According to r2SCAN+D3(BJ), In2Ga2Se5Te (space group #8) has a cell volume per atom of 27 Å^3/atom.